DFT results

Task: estimate the r2SCAN+rVV10 result for the reaction N (adatom) + As (top layer) → N (top layer) + As (adatom) (incorporation of an adatom) on clean (110) face of InAs (surface cell area 1.57 nm²) (remark: includes a rearrangement of the surface).
Answer: Bader charge of the N atom in the top layer -1.44 e

Q: What does r2SCAN+rVV10 give for the point defect N_Sb in GaAlSb2 in P-4m2 (ordered alloy)?
A: The Q_Bader(N), q = 0 is -2.01 e, the Q_Bader(N), q = -1 is -2.03 e and the Q_Bader(N), q = -2 is -2.11 e.